First-principles data

crystal & symmetry & case & method & remark & result \\
\hline
ZrSiO4 & I41/amd & Gd on Zr's site & r²SCAN with HSE06 band edges & a further charge may be stable; this method missed its lab check & maximum stable charge state, q$_{max}$ 0.00 e; lowest value of q among the stable charge states -1 e \\
wurtzite CdSe & - & carbon incorporated on the selenium sublattice & HSE06 & a charge may not be stable & maximum stable charge state, q$_{max}$ 3 e; lowest value of q among the stable charge states -2 e \\
tetragonal PbTiO3 & P4mm & interstitial Na & r²SCAN with HSE06 band edges & a lower state may be missing & maximum stable charge state, q$_{max}$ 1 e; lowest value of q among the stable charge states 0.00 e \\
cubic perovskite TiSrO$_{3}$ & - & carbon incorporated on the oxygen sublattice & HSE06 & a further charge may be stable & maximum stable charge state, q$_{max}$ 4 e; lowest value of q among the stable charge states -2 e \\
anatase (TiO$_{2}$) & - & boron at an interstitial site & DD-RSH-CAM & a lower state may be missing; this method missed its lab check & maximum stable charge state, q$_{max}$ 3 e; lowest value of q among the stable charge states 0.00 e \\
ZrO$_{2}$ & P4$_{2}$/nmc & silver at an interstitial site & HSE06 & a lower state may be missing; a further charge may be stable; this method missed its lab check & maximum stable charge state, q$_{max}$ 4 e; lowest value of q among the stable charge states -1 e \\
zinc-blende GaAs & F-43m & interstitial B & r²SCAN with HSE06 band edges & a lower state may be missing & maximum stable charge state, q$_{max}$ 1 e; lowest value of q among the stable charge states -1 e \\
4H-SiC & P63mc & interstitial Ta & r²SCAN with HSE06 band edges & a lower state may be missing; a charge may not be stable & maximum stable charge state, q$_{max}$ 5 e \\
ordered Hf$_{0.5}$Zr$_{0.5}$O$_{2}$ & P2$_{1}$ & carbon at an interstitial site, alloy with ordered site occupancies & HSE06 & a lower state may be missing; this method missed its lab check & maximum stable charge state, q$_{max}$ 4 e; lowest value of q among the stable charge states -2 e \\
ScAl7N8 & Cm & Ti on Sc's site, an ordered alloy & r²SCAN with HSE06 band edges & this method missed its lab check & maximum stable charge state, q$_{max}$ 1 e; lowest value of q among the stable charge states -1 e \\
α-As$_{2}$Se$_{3}$ & - & boron incorporated on the selenium sublattice, site 4e (2 × As, mean bond length 2.41 Å) & HSE06 & a lower state may be missing & maximum stable charge state, q$_{max}$ 1 e; lowest value of q among the stable charge states -1 e \\
2H-WSe$_{2}$ & P6$_{3}$/mmc & sodium at an interstitial site & DD-RSH-CAM & a lower state may be missing; this method missed its lab check & maximum stable charge state, q$_{max}$ 1 e; lowest value of q among the stable charge states 0.00 e \\
InAl7N8 & Cm & Ta on In's site, an ordered alloy & HSE06 & - & maximum stable charge state, q$_{max}$ 2 e; lowest value of q among the stable charge states 0.00 e \\
h-BN & P63/mmc & Pb on B's site & DD-RSH-CAM & this method missed its lab check & maximum stable charge state, q$_{max}$ 1 e \\
CuAu-I Ga$_{0.5}$Al$_{0.5}$As & - & tungsten incorporated on the aluminum sublattice, alloy with ordered site occupancies & HSE06 & - & maximum stable charge state, q$_{max}$ 1 e; lowest value of q among the stable charge states -1 e \\
an adatom of H on free-standing monolayer 2H-WS2 & - & - & dielectric-dependent range-separated hybrid r²SCAN & - & highest thermodynamically stable charge state 1 e; smallest stable q (signed) -1 e \\
wurtzite GaN & - & molybdenum at an interstitial site & DD-RSH-CAM & a lower state may be missing; a charge may not be stable; a further charge may be stable; this method missed its lab check & maximum stable charge state, q$_{max}$ 5 e \\
rutile SnO2 & P42/mnm & interstitial Cl & r²SCAN with HSE06 band edges & a lower state may be missing; a further charge may be stable & maximum stable charge state, q$_{max}$ 3 e; lowest value of q among the stable charge states -1 e \\
cubic Dy$_{2}$O$_{3}$ & - & phosphorus incorporated on the dysprosium sublattice, Wyckoff 8a site, 6-fold coordinated by O, mean neighbour distance 2.28 Å & HSE06 & a further charge may be stable & maximum stable charge state, q$_{max}$ 2 e; lowest value of q among the stable charge states 0.00 e \\
cristobalite-like GeSe$_{2}$ & I-42d & molybdenum incorporated on the germanium sublattice & r²SCAN+rVV10 with HSE06 band edges & a charge may not be stable & maximum stable charge state, q$_{max}$ 2 e \\
rock-salt MgO & - & chlorine incorporated on the oxygen sublattice & r²SCAN with HSE06 band edges & a further charge may be stable; this method missed its lab check & maximum stable charge state, q$_{max}$ 1 e; lowest value of q among the stable charge states 0.00 e \\
B-Nb$_{2}$O$_{5}$ & C2/c & carbon incorporated on the niobium sublattice & DD-RSH-CAM & this method missed its lab check & maximum stable charge state, q$_{max}$ 3 e; lowest value of q among the stable charge states -1 e \\
ordered Ga$_{0.25}$Al$_{0.75}$P & P-43m & bismuth incorporated on the phosphorus sublattice, alloy with ordered site occupancies & r²SCAN with HSE06 band edges & - & maximum stable charge state, q$_{max}$ 1 e; lowest value of q among the stable charge states 0.00 e \\
wurtzite AlN & - & lead incorporated on the aluminum sublattice & DD-RSH-CAM & this method missed its lab check & maximum stable charge state, q$_{max}$ 1 e; lowest value of q among the stable charge states -1 e \\